- Mn1 Tc4 V3 (100) surface (space group Im-3m, no. 229): r²SCAN+rVV10 surface formation energy 3.4 J m⁻²
- Ba2 Hf1 Nb4 O9 (001) surface (space group P4/mmm, no. 123): r2SCAN surface formation energy 1.1 J m⁻²
- Cu2 Fe1 Hf1 (space group Fm-3m, no. 225): r2SCAN net magnetization 0.6 μ_B/atom
- Mn3 Te4 (space group Cmmm, no. 65), double counting: fixed, bands: pbesol, kelvin: 600: PBEsol+DMFT at 600 K with a fixed double counting relative DMFT spectral weight of the magnetic ions at the poorer gap edge (taken as 0 for no gap or a gap set by a wide band) 0.00 %, mean persistent Mn moment (DMFT) 3.96 Bohr magnetons
- Ga1 Sn2 V9 (10-11) surface (space group P-3c1, no. 165): r2SCAN surface formation energy 2.0 J m⁻²
- Cs1 Na2 Sb1 Se4 (space group I-42m, no. 121): G0W0@r²SCAN (with r²SCAN's spin-orbit coupling added) computed direct bandgap E_g,dir (G0W0 with SOC) 3.42 eV, computed E_g,dir − E_g (G0W0+SOC) 0.02 eV
- Al3 B1 O6 (space group Pnma, no. 62): r2SCAN cell volume per atom 8 Å^3/atom
- YMo2N5 (space group Pnma): r2SCAN E_form -0.8 eV atom⁻¹
- Pt1 Te1 (space group R-3m, no. 166): r2SCAN shear modulus μ 20 GPa, Young modulus 52 GPa
- Be2B2O5 (space group C2): r²SCANh computed band-gap energy 7.8 eV
- LaThCo4B4 (space group Cmmm), (131) surface, no spin: r2SCAN electron work function 3.5 eV
- iron antimonate (space group Pnc2, no. 30): r²SCAN+U calculated density 6.13 g/cm^3, energy relative to competing phases 10 meV/atom; vs experiment: FeSbO4 (rutile, P42/mnm): density = 6 g/cm³ (powder)
- Cd3 Fe4 Ga4 Mn1 S16 (space group P1, no. 1): HSE06 cell volume per atom 23 Å^3/atom
- CBi (space group Fmmm): r²SCAN+rVV10 E_form 0.2 eV atom⁻¹
- InTa2N2 (space group Cmc21): r2SCAN net magnetization 0.0 μ_B/atom
- Fe1 Nb1 Ni2 O6 (space group R3, no. 146): r²SCAN+U computed E_g^dir 2.55 eV